{"formula": "YAlGeO5", "sg": "Pbam", "case": "N substituting for O (next to 2 Ge), 1 in 20", "xc": "r²SCAN+D3(BJ)", "total spin moment m_s of the cell [μ_B]": 1, "largest atomic spin magnetic moment [μ_B]": 0.635}
{"formula": "tungsten trioxide", "sg": "P4/nmm", "case": "Hf_W defect, 25% Hf", "xc": "DFT-PBEsol", "remark": "doubtful: the cell isn't fully relaxed", "total spin moment m_s of the cell [μ_B]": 0.157, "largest atomic spin magnetic moment [μ_B]": 0.049}
{"formula": "LaNi₆Cu₆", "sg": "C2/m", "case": "Co_Ni defect (12-fold site), 1 in 12", "xc": "DFT-PBEsol", "remark": "doubtful", "total spin moment m_s of the cell [μ_B]": 1.604}
{"formula": "GdNi₂O₄", "sg": "I4₁/a", "case": "neutral Oᵢ defect, 28-atom cell", "xc": "DFT-HSE06", "total spin moment m_s of the cell [μ_B]": 32, "largest atomic spin magnetic moment [μ_B]": 6.930}
{"formula": "tetragonal SiS2", "sg": "I-42d", "case": "Re substituting for Si, 1 in 8", "xc": "WC", "total spin moment m_s of the cell [μ_B]": 1, "largest atomic spin magnetic moment [μ_B]": 0.540}
{"formula": "barytocalcite BaCaC₂O₆", "case": "B_C defect (site 2 of 2), 1 in 8", "xc": "DFT-PBEsol", "total spin moment m_s of the cell [μ_B]": 0.987, "largest atomic spin magnetic moment [μ_B]": 0.205}
{"formula": "L12 TaRh3", "sg": "Pm-3m", "case": "Cr substituting for Ta, 1 in 8", "xc": "HISS", "remark": "doubtful", "total spin moment m_s of the cell [μ_B]": 2.84, "largest atomic spin magnetic moment [μ_B]": 3.515}
{"formula": "zinc-blende ZnTe", "case": "Re_Zn defect, 1 in 16", "xc": "AM05", "total spin moment m_s of the cell [μ_B]": 0.997, "largest atomic spin magnetic moment [μ_B]": 0.584}
{"formula": "BiAlO3", "sg": "P4mm", "case": "Cd substituting for Al, 1 in 8", "xc": "DFT-PBEsol", "remark": "doubtful: the moment doesn't fit the electron count, so bands are partly filled on this k-mesh", "total spin moment m_s of the cell [μ_B]": 0.521, "largest atomic spin magnetic moment [μ_B]": 0.043}
{"formula": "rock-salt magnesium oxide", "case": "Pt_Mg defect, 1 in 27", "xc": "vdW-DF", "total spin moment m_s of the cell [μ_B]": 2, "largest atomic spin magnetic moment [μ_B]": 1.256}
{"formula": "VPd₉Sn₂", "sg": "P4/mmm", "case": "Si_Sn defect, 1 in 4", "xc": "DFT (LDA)", "remark": "doubtful", "total spin moment m_s of the cell [μ_B]": 1.846}
{"formula": "ScAuOSe", "sg": "P2₁", "case": "neutral Se_Au defect (6-fold site), 32-atom cell", "xc": "DFT-r2SCAN", "remark": "doubtful: the cell, or its vacuum, may be too small for this result", "total spin moment m_s of the cell [μ_B]": 0.331, "largest atomic spin magnetic moment [μ_B]": 0.078}
{"formula": "scheelite-type strontium molybdate", "sg": "I4₁/a", "case": "H_O defect, 12.5% H", "xc": "r²SCAN+SOC", "total spin moment m_s of the cell [μ_B]": 0.998, "magnitude of the largest atomic orbital magnetic moment [μ_B]": 0.016}
{"formula": "InGa₂Al₄N₇", "sg": "R3m", "case": "neutral V_N defect (site 4 of 7), 42-atom cell", "xc": "DFT-PBEsol", "total spin moment m_s of the cell [μ_B]": 1, "largest atomic spin magnetic moment [μ_B]": 0.037}
{"formula": "Be₂Cd₂Zn₃S₇", "sg": "Cm", "case": "Cu_Cd defect (site 2 of 2), 1 in 6", "xc": "r²SCAN+rVV10", "total spin moment m_s of the cell [μ_B]": 0.985, "largest atomic spin magnetic moment [μ_B]": 0.390}
{"formula": "SiGe", "sg": "R3", "case": "neutral V_Ge defect (site 3 of 4), 48-atom cell", "xc": "DFT (LDA)", "remark": "doubtful", "total spin moment m_s of the cell [μ_B]": 0.000}
{"formula": "Zn₂SnSiO₆", "sg": "C2", "case": "Bi_Sn defect, 1 in 4", "xc": "MS0", "total spin moment m_s of the cell [μ_B]": 1, "largest atomic spin magnetic moment [μ_B]": 0.216}
{"formula": "chalcopyrite copper gallium sulfide", "case": "Ge_S defect, 1 in 16", "xc": "TASK", "remark": "doubtful", "total spin moment m_s of the cell [μ_B]": 0.222, "largest atomic spin magnetic moment [μ_B]": 0.036}
{"formula": "LiAgGa₂Se₄", "sg": "I4̄", "case": "neutral Se_Ag defect, 32-atom cell", "xc": "DFT-PBEsol", "total spin moment m_s of the cell [μ_B]": 1, "largest atomic spin magnetic moment [μ_B]": 0.374}
{"formula": "magnesium aluminate", "sg": "Cmcm", "case": "W_Al defect, 1 in 12", "xc": "DFT-PBEsol", "total spin moment m_s of the cell [μ_B]": 3, "largest atomic spin magnetic moment [μ_B]": 1.513}
{"formula": "BaAgTeF", "sg": "P4/nmm", "case": "Mn_Ag defect, 1 in 8", "xc": "r²SCAN+rVV10", "total spin moment m_s of the cell [μ_B]": 4.074, "largest atomic spin magnetic moment [μ_B]": 4.029}
{"formula": "KScIn₂Br₆", "sg": "R3", "case": "neutral V_In defect (site 1 of 2), 30-atom cell", "xc": "DFT-r2SCAN", "remark": "doubtful", "total spin moment m_s of the cell [μ_B]": 1}
{"formula": "CoPt6Sn", "sg": "P4/mmm", "case": "neutral C interstitial, 32-atom cell", "xc": "DFT-PBEsol", "remark": "doubtful", "total spin moment m_s of the cell [μ_B]": 1.938}
{"formula": "LiZn2AlO4", "sg": "I-42m", "case": "Pb substituting for Al, 1 in 5", "xc": "r²SCAN+rVV10", "total spin moment m_s of the cell [μ_B]": 1, "largest atomic spin magnetic moment [μ_B]": 0.167}